First-principles data

non-crystalline In-Ga oxide of metal composition In:Ga = 3:1, Ga atom (bonded to 6 O; 3.71 Å from the defect) at interstitial H (charge -1; as H on metal; nearest metals In at 1.8 Å, In at 1.9 Å, In at 3.0 Å, In at 3.1 Å and In at 3.1 Å); HSE06 on r²SCAN geometries (remark: such values missed their lab check; a learned potential made the glass; usually not the lowest form at this charge); ⁷¹Ga quadrupole coupling C_Q (eQV_zz/h): -28.1 MHz